Calculated properties

Zr3TiCo4Ge4 [Cm] / r2SCAN+rVV10 / E_form -0.59 eV per atom